Simulation summary

With r2SCAN+rVV10, we obtain for a superlattice of alternating (001) layers of perovskite SrTiO₃ and BaTiO₃ (1 and 1 cation planes in turn, stress-free, space group Cm, pseudocubic axes a ≤ b) (remark: not checked against measurements) an a-axis lattice constant of 3.951 angstrom, a lattice parameter b of 3.951 angstrom, a lattice constant c of 3.949 angstrom, a V/f.u. of 61.64 Å3, an average cation–anion–cation bond angle between linked octahedra of 174.0 degrees and a max(abs(α − 90°), abs(β − 90°), abs(γ − 90°)) of 0.1 degrees. With r2SCAN+rVV10, we obtain for the reaction MoCl5 → MoCl4* + Cl* at a full inhibitor layer of hexafluoroacetylacetone (enol) (bound by Hhfac + OH* → C5HO2F6* + H2O; 2.7 per nm²) on amorphous Al2O3 with 7.2 OH per nm² (1.11 nm² cell) (remark: an unconfirmed saddle; one patch of a glass that a learned potential made; the slab has a lower form) a net Bader charge of the reacting Al atom at the TS of 2.56 e, a net Bader charge of the reacting O atom at the TS of -1.22 e, a net Bader charge of the reacting Mo atom at the TS of 2.14 e and a net Bader charge of the reacting Cl atom at the TS of -0.67 e. Calculations on the C–H complex (C(O)–Hᵢ) in ferroelectric orthorhombic hafnia (charge -3, at a 4-fold site of O, C1 symmetry) with DFT-r2SCAN yield a mean separation of the defect's hydrogen atom from 2 neighbouring hafnium atoms of 2.001 angstrom, a mean separation of the defect's carbon atom from 4 neighbouring hafnium atoms of 2.105 angstrom and a net μ_spin of 0 μB. Calculations on a Ga atom (bonded to 5 O; 3.86 Å from the defect) at an O vacancy holding one H (charge +1; as H on metal; the missing O was bonded to 1 In, 1 Ga and 1 Zn; nearest metals In at 1.9 Å, Ga at 2.3 Å, Zn at 2.4 Å, In at 2.8 Å and In at 3.4 Å) in glassy InGaZnO₄ with DFT-r2SCAN (remark: not checked against measurements; a learned potential made the glass; without the cell's charged background, about 0.2 eV higher per unit of positive charge; with the core hole its sign may differ) yield a Ga 1s BE shift (initial state only) vs. mean Ga BE of the defect-free film of 0.11 eV and an initial-state Ga 1s core-level binding energy shift relative to the same atom in the defect-free structure of 0.00 eV.